formula & symmetry & system & functional & remark & result \\
\hline
amorphous Ga-Zn mixed oxide with a molar Ga-to-Zn ratio of 1:2 & - & O atom (neighbours Zn at 1.92 Å (which has 4 O), Zn at 1.97 Å (4 O), Zn at 1.97 Å (4 O); 2.54 Å from the defect) at interstitial H (charge 0; as H on metal; nearest metals Zn at 1.8 Å, Zn at 1.8 Å, Zn at 2.0 Å, Zn at 2.6 Å and Ga at 2.8 Å) & DFT-r2SCAN & a learned potential made the glass; the structure isn't a minimum in HSE06; this form is never the stable one in HSE06 & net s spin on the atom (in its PAW sphere) 0.003 electrons; net p spin on the atom (in its PAW sphere) 0.138 electrons \\
the gas-phase ion-pair formation e⁻ + MoO2(Me-amd)2 → MoO2(Me-amd)⁺ + Me-amd⁻ + e⁻ & - & Me-amd: N,N'-dimethylacetamidinato & ωB97M-V//ωB97X-D3(BJ) & not checked against measurements & thermochemical threshold energy at 0 K 8.46 eV \\
NiAs-type PbPt & - & relaxed using the r2SCAN functional & DFT-HSE06 & - & mean Fermi velocity 11.8 ×10⁵ m/s \\
zinc-blende-type Al$_{0.83}$Sc$_{0.17}$N alloyed with Gd at a cation fraction of 8.33% & - & σ = 0, single SQS configuration, Al$_{36}$Sc$_8$Gd$_4$N$_{48}$ & HSE06 on r²SCAN+rVV10 geometries & not checked against measurements & energy relative to the wurtzite phase 88.2 meV per formula unit \\
InGaZnO$_4$:Al (R3m) at a doping concentration of 7.7×10²⁰ cm⁻³ (6.25% of Ga replaced) & - & host crystal with unmixed Ga and Zn layers at its undoped r2SCAN lattice constants, regularly spaced neutral dopants, without spin-orbit effects & LAK on r²SCAN geometries & not checked against measurements & number of free carriers per dopant in the host's bands 0.00 \\
parallel bilayer of HfS2 midway between AbC AbC and AbC BcA stacking & - & site letters run upward through the stack, cations lowercase and anions uppercase & DFT (LDA) & not checked against measurements & energy relative to AbC AbC stacking 31.12 meV per unit cell; interlayer spacing between the facing atomic planes 2.976 Å \\
clean GaAs(111)B-2×2 & - & reaction Ga(CH3)3(g) → Ga(CH3)2* + CH3* (dissociative adsorption) at two atoms of one trimer (bare As and bare As), 1.66 nm² cell & r²SCAN+rVV10 & - & Ga-As distance at the transition state (a bond that the reaction forms) 2.58 Å; C-As distance at the transition state (a bond that the reaction forms) 2.30 Å; Ga-C distance at the transition state (a bond that the reaction breaks) 2.35 Å; lower bound on the transition state's imaginary frequency 148 cm-1 \\
process WCl$_2$Br$_3$(g) + e⁻ → WCl$_2$Br$_2$(g) + Br⁺(g) + 2e⁻ & - & - & ωB97M-V//ωB97X-D3(BJ) & not checked against measurements; far from the other functionals & thermochemical threshold energy at 0 K 13.57 eV \\
monolayer of WSe2 & - & recoil ejection of Se from the surface, kick 25° from the outward normal at a random open azimuth to the Se atom, which has 3 Se-W bonds to the surface and is outermost, 1.51 nm² cell at 0 K, one trajectory after a recoil of 6.472 eV & r²SCAN molecular dynamics & - & force pulling the Se back (at 244.56 fs) 0.13 eV/Å \\
amorphous SiO2 with 4.1 OH per nm² & - & reaction O-H* + Ru(cymene)(chd) → O-Ru(cymene)(chd·H)* (Ru(cymene)(chd) = (1,3-cyclohexadiene)(p-cymene)ruthenium) at a full inhibitor layer of acetic acid (bound by AcOH + OH* → C2H3O2* + H2O; 3.4 per nm²), less one molecule per cell,, 1.45 nm² cell & optB88-vdW//r²SCAN+rVV10 & not checked against measurements; an unconfirmed saddle; one patch of a glass that a learned potential made; the slab has a lower form & transition-state energy (relative to the separated reactants) -0.58 eV; activation barrier (from the adsorbed state) 0.62 eV; shift of the transition-state energy by the inhibitor (inhibited less uninhibited surface, each at its best site) 0.40 eV \\
gas-phase unimolecular decomposition of the GeClI$_2$ cation to GeClI + I⁺ & - & - & ωB97M-V//ωB97X-D3(BJ) & not checked against measurements & dissociation energy at 0 K 3.26 eV \\
ZrO$_2$:(Gd,Ta) in the polar Pca2₁ phase, on 6.25% and 6.25% of cation sites respectively & - & zero pressure, single Zr$_{28}$Gd$_2$Ta$_2$O$_{64}$ SQS realization, uniform (no nucleation or domain walls) switching via Pbcm with through-plane O displacement past the cations & r²SCAN+rVV10 & not checked against measurements & switching barrier 123.7 meV per formula unit; energy of the reversed state relative to the start, with the dopants left in place 0.0 meV per formula unit; spontaneous polarization (half the charge switched along c) 66.5 μC/cm² \\
ruthenium aluminide (RuAl) & Pm$\bar{3}$m, No. 221 & Ru vacancy at the antiphase boundary on (112), 1/2[11$\bar{1}$] translation, with the structure then moved off ideal parallel to the fault plane & PBEsol on r²SCAN geometries & not checked against measurements; may be too low, as whole planes slid & segregation energy (on the site nearest the fault plane, negative if bound) -0.117 eV \\
amorphous Ga2O3 & - & O atom (neighbours Ga at 1.87 Å (which has 5 O), Ga at 1.89 Å (5 O), Ga at 1.89 Å (4 O); 2.71 Å from the defect) at an O vacancy (charge +2; the missing O was bonded to 3 Ga; nearest metals Ga at 1.9 Å, Ga at 2.1 Å, Ga at 2.3 Å, Ga at 3.0 Å and Ga at 3.1 Å) & LAK ΔSCF on r²SCAN geometries & not checked against measurements; a learned potential made the glass; includes a lasting rearrangement of the glass; without the cell's charged background, about 0.2 eV higher per unit of positive charge & core-level O 1s binding-energy shift (relative to its element's mean in the defect-free film) 0.24 eV \\
clean c-TaN(100) with a distorted structure & - & B atom (in B2H6; bonded to 4 H, and to Ta of the surface) of reacted B2H6 (rearranged), at a coverage of 0.65/nm² & r²SCAN ΔSCF on r²SCAN+rVV10 geometries & not checked against measurements; the thin slab distorts; the surface is metastable, as it has a lower form; the slab is probably too thin, so it may be 0.4 eV off; other products may be lower & core-level B 1s binding-energy shift (relative to B bonded to 4 H and B in gaseous B2H6, after adding the adsorbate-free surface's work function) -3.90 eV; initial-state part of the B 1s shift (relative to B bonded to 4 H and B in gaseous B2H6, after adding the adsorbate-free surface's work function) -0.98 eV; final-state (screening) part of the B 1s shift (relative to B bonded to 4 H and B in gaseous B2H6, after adding the adsorbate-free surface's work function) -2.92 eV \\
a free-standing (101) film of 6 cation layers cut from rutile (P42/mnm) SnO2 & - & bare & r²SCAN+rVV10 & this method missed its lab check & change from the bulk in the spacing between cation layers 1 and 2 (counted from the surface, mean of both faces) -1.7 %; change from the bulk in the spacing between cation layers 2 and 3 (counted from the surface, mean of both faces) 0.5 %; change from the bulk in the spacing between cation layers 3 and 4 (counted from the surface, mean of both faces) -0.2 % \\